First-principles data

crystal  symmetry  method  result
tetragonal Rb4AsCl  #141  r2SCAN+rVV10  quadrupole coupling size (As) 8.87 MHz; highest NQR line (As) 4.43 MHz; field gradient Vzz (Cl) 0.22 ×10²¹ V/m²; field gradient's asymmetry (Cl) 0.00; quadrupole coupling size (Cl) 0.425 MHz; highest NQR line (Cl) 0.212 MHz
BiCrO4Cl  C2/m  r2SCAN meta-GGA  quadrupole coupling size (Cr) 9.00 MHz; highest NQR line (Cr) 4.79 MHz; field gradient Vzz (Cl) 9.71 ×10²¹ V/m²; field gradient's asymmetry (Cl) 0.95; quadrupole coupling size (Cl) 19.2 MHz; highest NQR line (Cl) 10.9 MHz
tetragonal SrMg9Al2  #141  r2SCAN meta-GGA  quadrupole coupling size (Al) 3.61 MHz; highest NQR line (Al) 0.956 MHz
rhombohedral Ni2IrPd  #166  r2SCAN meta-GGA  quadrupole coupling size (Pd) 72.9 MHz; highest NQR line (Pd) 21.9 MHz
rhombohedral CaLaAsS  #160  r2SCAN+rVV10  quadrupole coupling size (La) 10.5 MHz; highest NQR line (La) 2.24 MHz; field gradient Vzz (As) 2.47 ×10²¹ V/m²; field gradient's asymmetry (As) 0.00; quadrupole coupling size (As) 18.5 MHz; highest NQR line (As) 9.27 MHz
tetragonal La2MgAu4Al3  #115  r2SCAN meta-GGA  quadrupole coupling size (Mg) 3.01 MHz; highest NQR line (Mg) 0.904 MHz
tetragonal Ca2MgPt3Al4  #115  r2SCAN meta-GGA  quadrupole coupling size (Mg) 1.47 MHz; highest NQR line (Mg) 0.440 MHz
trigonal Ba3MnTi2O9  #164  r2SCAN+U  quadrupole coupling size (Ti) 0.237 MHz; highest NQR line (Ti) 0.051 MHz
monoclinic MgPd5As2  #12  r2SCAN meta-GGA  quadrupole coupling size (As) 16.3 MHz; highest NQR line (As) 8.37 MHz
monoclinic Cs2K2RuO4  #12  r2SCAN meta-GGA  quadrupole coupling size (K) 5.86 MHz; highest NQR line (K) 3.08 MHz; field gradient Vzz (Ru) 0.95 ×10²¹ V/m²; field gradient's asymmetry (Ru) 0.99; quadrupole coupling size (Ru) 10.6 MHz; highest NQR line (Ru) 2.80 MHz
wurtzite InAs  P63mc  r2SCAN+rVV10  quadrupole coupling size (As) 5.60 MHz; highest NQR line (As) 2.80 MHz
MnSc2VO6  P1  r2SCAN+U  quadrupole coupling size (V) 7.59 MHz; highest NQR line (V) 1.63 MHz
LaTi2Co2  I4/mmm  r2SCAN meta-GGA  quadrupole coupling size (Ti) 30.5 MHz; highest NQR line (Ti) 6.54 MHz; field gradient Vzz (Co) -3.61 ×10²¹ V/m²; field gradient's asymmetry (Co) 0.00; quadrupole coupling size (Co) 36.7 MHz; highest NQR line (Co) 7.87 MHz
hexagonal LaCo4Ga  #187  r2SCAN meta-GGA  quadrupole coupling size (Ga) 29.2 MHz; highest NQR line (Ga) 14.6 MHz
CsZnPdF5  Imma  r2SCAN meta-GGA  quadrupole coupling size (Zn) 5.46 MHz; highest NQR line (Zn) 1.60 MHz
monoclinic Na2CaPuBr8  #10  r2SCAN+U  quadrupole coupling size (Ca) 3.63 MHz; highest NQR line (Ca) 0.766 MHz
tetragonal CaMnAgP  #129  r2SCAN meta-GGA  quadrupole coupling size (Mn) 11.1 MHz; highest NQR line (Mn) 3.34 MHz; field gradient Vzz (Ag) 14.0 ×10²¹ V/m²; field gradient's asymmetry (Ag) 0.00; field gradient Vzz (P) -0.35 ×10²¹ V/m²; field gradient's asymmetry (P) 0.00
orthorhombic VMn2Rh3  #47  r2SCAN meta-GGA  quadrupole coupling size (Mn) 7.52 MHz; highest NQR line (Mn) 2.13 MHz
tetragonal CaRuRhSi2  #119  r2SCAN meta-GGA  quadrupole coupling size (Ru) 41.2 MHz; highest NQR line (Ru) 12.4 MHz; field gradient Vzz (Rh) 5.57 ×10²¹ V/m²; field gradient's asymmetry (Rh) 0.00; field gradient Vzz (Si) 2.01 ×10²¹ V/m²; field gradient's asymmetry (Si) 0.86
hexagonal ZrV2B6  #191  r2SCAN meta-GGA  quadrupole coupling size (V) 1.97 MHz; highest NQR line (V) 0.419 MHz; field gradient Vzz (B) -0.51 ×10²¹ V/m²; field gradient's asymmetry (B) 0.38; quadrupole coupling size (B) 0.505 MHz; highest NQR line (B) 0.259 MHz
monoclinic CoCr(PO4)2  #11  r2SCAN+U  quadrupole coupling size (Cr) 14.4 MHz; highest NQR line (Cr) 7.29 MHz
AgNbMoO6  P-31c  r2SCAN meta-GGA  quadrupole coupling size (O) 1.65 MHz; highest NQR line (O) 0.479 MHz
Hf6CrAl2  P-62m  r2SCAN meta-GGA  quadrupole coupling size (Al) 11.2 MHz; highest NQR line (Al) 3.35 MHz
tetragonal VCo3Ni4  #139  r2SCAN meta-GGA  quadrupole coupling size (Ni) 5.01 MHz; highest NQR line (Ni) 2.85 MHz
Sc4Zr3TaN8  R-3m  r2SCAN meta-GGA  quadrupole coupling size (Ta) 195 MHz; highest NQR line (Ta) 41.9 MHz
monoclinic K2Na2Gd4Nb2O13  #15  r2SCAN meta-GGA  quadrupole coupling size (Na) 1.76 MHz; highest NQR line (Na) 0.891 MHz; field gradient Vzz (Nb) 8.98 ×10²¹ V/m²; field gradient's asymmetry (Nb) 0.92; quadrupole coupling size (Nb) 69.5 MHz; highest NQR line (Nb) 10.8 MHz
monoclinic Ba2Sr3Pd2  #12  r2SCAN meta-GGA  quadrupole coupling size (Pd) 86.2 MHz; highest NQR line (Pd) 24.0 MHz
trigonal Sc2O2Se  #164  r2SCAN meta-GGA  quadrupole coupling size (O) 1.31 MHz; highest NQR line (O) 0.392 MHz; field gradient Vzz (Se) 7.23 ×10²¹ V/m²; field gradient's asymmetry (Se) 0.00
monoclinic RbCrVS3  #11  r2SCAN meta-GGA  quadrupole coupling size (Cr) 8.05 MHz; highest NQR line (Cr) 4.35 MHz; field gradient Vzz (V) 3.04 ×10²¹ V/m²; field gradient's asymmetry (V) 0.30; quadrupole coupling size (V) 3.82 MHz; highest NQR line (V) 0.812 MHz
monoclinic SrSc2Si3O10  #11  r2SCAN meta-GGA  quadrupole coupling size (Sc) 18.9 MHz; highest NQR line (Sc) 3.82 MHz
CaCrFeC2  I-4m2  r2SCAN meta-GGA  quadrupole coupling size (Cr) 26.7 MHz; highest NQR line (Cr) 13.3 MHz; field gradient Vzz (Fe) 3.86 ×10²¹ V/m²; field gradient's asymmetry (Fe) 0.00; field gradient Vzz (C) 1.95 ×10²¹ V/m²; field gradient's asymmetry (C) 0.50
tetragonal ScPd4In3  #139  r2SCAN meta-GGA  quadrupole coupling size (Pd) 35.8 MHz; highest NQR line (Pd) 10.7 MHz